compound, space group, case, method, result, experiment
MgNi4O8, "R-3m, no. 166", start: r²SCAN, spin-polarised G₀W₀@r2SCAN, r²SCAN-based G₀W₀ offset of the lowest unoccupied d level above the conduction band edge 0.00 eV, -
A15 Mo3Ge, "Pm-3n, no. 223", -, "phonons alone in r2SCAN, at 300 K", electron λ_mfp(300 K) 6.3 nm; phonon-limited electrical resistivity at 300 K 15.32 μΩ-cm, resistivity 33.5 μΩ cm